According to r²SCAN with HSE06 band edges, the Se self-interstitial in olivine-type Mg$_{2}$SiSe$_{4}$ (in the growth that favours it most) has an E$_{f}$(q = +4, E$_{F}$ = E$_{VBM}$) of 1.44 eV, an E$_{f}$(q = +3, E$_{F}$ = E$_{VBM}$) of 1.16 eV, an E$_{f}$(q = +2, E$_{F}$ = E$_{VBM}$) of 0.79 eV, an E$_{f}$(q = +1, E$_{F}$ = E$_{VBM}$) of 1.14 eV, an E$_{f}$(q = 0, E$_{F}$ = E$_{VBM}$) of 1.64 eV and an E$_{f}$(q = -1, E$_{F}$ = E$_{VBM}$) of 4.38 eV.

According to r²SCAN with HSE06 band edges, P on S's site in KNaS (Pnma) (in the growth that favours it most) has an E$_{f}$(q = +3, E$_{F}$ = E$_{VBM}$) of -0.77 eV, an E$_{f}$(q = +2, E$_{F}$ = E$_{VBM}$) of -0.13 eV, an E$_{f}$(q = +1, E$_{F}$ = E$_{VBM}$) of 0.23 eV, an E$_{f}$(q = 0, E$_{F}$ = E$_{VBM}$) of 0.92 eV and an E$_{f}$(q = -1, E$_{F}$ = E$_{VBM}$) of 3.02 eV.